DFT results

monoclinic C2 K1 O2 (C2/m) / GGA-PBEsol / average distance from the K site to its 6 nearest neighbors: 2.747 Å
monoclinic K2 Pb2 Se3 (C2/m) / r²SCAN / average distance from the K site to its 6 nearest neighbors: 3.520 Å